Simulation summary

Y8RuIrSe6 (Immm); PET-MAD-S 1.6 (machine-learned potential); ΔHf: -1.7 eV per atom
tetragonal NiPt3Co2 (P4/mmm); PBEsol; ΔHf: -0.1 eV per atom
monoclinic ZnCaBaNSb (P21/m); WC; ΔHf: -0.9 eV per atom
monoclinic Ir3CoNb4 (Pm); MACE-MPA-0 (machine-learned potential); ΔHf: -0.4 eV per atom
trigonal CrMgRbBr6 (P312); HSE06; ΔHf: -1.5 eV per atom
tetragonal Zn2AgPd (P4/mmm); vdW-DF2 (remark: doubtful: it includes the strain energy of another functional's geometry); ΔHf: -0.2 eV per atom
monoclinic NiMnS4 (C2/m), sheet, 1L; PET-OMat-S (machine-learned potential) (remark: doubtful: it includes the strain energy of another functional's geometry); ΔHf: -0.4 eV per atom
tetragonal NbCoGe2 (P4/nmm); MACE-MPA-0 (machine-learned potential); ΔHf: -0.3 eV per atom